DFT results

We ran LDA on CaCu$_2$As$_2$ [P$\bar{3}$m1] and found that its density of states within about 0.2 eV of the Fermi energy is 0.610 states/eV per atom. We ran PBEsol on Sr$_2$Ca$_2$FePtO$_8$ [Amm2] and found that its calculated VBM–CBM gap is 0.00 eV. We ran PET-OMat-S (machine-learned potential) on Sn replacing Ga (Sn$_{\mathrm{Ga}}$) (site 2 of 2) in Ga$_3$AlP$_2$Sb$_2$ [Cmm2] (1 in 12) and found that its ΔE$_{sub}$ is 0.75 eV. When a neutral O vacancy (V$_{\mathrm{O}}$) (next to 1 Ta) in Ba$_2$TaO$_4$ [I4/mmm] (35-atom cell) is calculated with PBEsol, the density of states within about 0.4 eV of the Fermi energy is 0.350 states/eV per atom.